Formula, Symmetry, System, Theory, Remark, Result, measured
orthorhombic SrHfMo2P6 (strontium hafnium molybdenum phosphide), Pma2, -, PET-OMAD-S (machine-learned potential), -, volume 17 Å³/atom, -
cubic Sc6MgCdC2 (scandium magnesium cadmium carbide), Fm-3m, +3% biaxial strain in the (001) plane, MACE-MPA-0 (machine-learned potential), -, volume 20 Å³/atom, -
Rb3CoSi4, Pmmn, -, PBE, -, largest spin moment on one atom 1.040 μB, -
orthorhombic Ta3WS8 (tantalum tungsten sulfide), Imm2, "+2.4% biaxial strain in the (010) plane, other dimensions held", LDA, doubtful, density of states within about 0.4 eV of the Fermi level 0.520 states/eV per atom, -
luzonite-type AlGa3As4, -, -, r²SCAN, -, volume 23 Å³/atom, -
rhombohedral InGaTe2 (indium gallium telluride), R-3m, -, SCAN, -, volume 27 Å³/atom, -
trigonal LiCAF, P-31c, -1.5% biaxial strain in the (0001) plane, PBEsol, -, electron effective mass 0.59 m_e, -
Sb2Te3, -, "sheet, -0.5% biaxial strain in its plane", HSE06, -, ionization potential 5.2 eV, -
tetragonal Cs5Cd2As3 (cesium cadmium arsenide), I4/mmm, -, r²SCAN, -, formation energy -0.3 eV/atom, -
tetragonal Hf2Ag intermetallic, I4/mmm, -, CHGNet 0.3.0 (machine-learned potential), doubtful: it relaxed to a cell whose proportions differ from the given one's by over 8%, volume 21 Å³/atom, -
BaFeO3, Pm-3m, +0.75% shear strain between [001] and [110], HSE06, -, theoretical band gap 0.0 eV, -
orthorhombic ZrTiSi4 (zirconium titanium silicide), F222, +2.4% biaxial strain in the (001) plane, PBE, -, "density of states within about 0.2 eV of the Fermi level 0.372 states/eV per atom; mean in-plane stress, positive in tension 6.079 GPa", -
cubic NaLiMn4S8 (sodium lithium manganese sulfide), F-43m, -, PBEsol, -, volume 17 Å³/atom, -
Sn2GeSiO8, I-4, -, PW91, -, theoretical band gap 1.3 eV, -
hexagonal Na2NBr, P-6m2, -, PET-MAD-S 1.6 (machine-learned potential), -, formation energy -0.9 eV/atom, -
trigonal GaAlAs2 (gallium aluminum arsenide), P3m1, +2% biaxial strain in the (0001) plane, PBEsol, -, "energy relative to the unstrained cell 8.800 meV/atom; mean in-plane stress, positive in tension 3.011 GPa", -
scheelite-type NaO4I, I41/a, "+3% biaxial strain in the (001) plane, other dimensions held", PBE, -, lowest optical phonon at the zone centre (negative if imaginary) 71.17 cm⁻¹; mean electronic relative permittivity 2.958; long-wavelength refractive index (mean over directions) 1.720, "unstrained NaO4I (H0_4, tetragonal, I41/a): refractive index 1.743 (at 589 nm, along c)"
monoclinic GeSiN2O, Cm, -1.2% uniaxial strain along [001], PBEsol, -, "energy relative to the unstrained cell 1.618 meV/atom; uniaxial stress, positive in tension -3.167 GPa", -
CuAu-I-type PtMn, -, -, LDA, -, magnetic moment 0.0 μB/atom, -
monoclinic TiNiGe2Si2, C2, at 5 GPa, LDA, -, volume 13 Å³/atom, -
tetragonal Hf2Rh intermetallic, I4/mcm, -1% biaxial strain in the (100) plane, LDA, -, theoretical band gap 0.0 eV, "unstrained Hf2Rh (Ti2Ni type, Fd-3m): band gap 0 eV (a metal, no gap)"
tetragonal Pb2HfSnO6 (lead hafnium tin oxide), P4/m, -0.75% biaxial strain in the (001) plane, LDA, -, theoretical smallest direct gap 2.229 eV, -
α-PbF2, Pnma, -, LDA, -, hole mass (harmonic mean over directions) 1.602 m_e, -
K2CO3, P21/c, -, HSE06@PBE, -, theoretical smallest direct gap 5.837 eV, -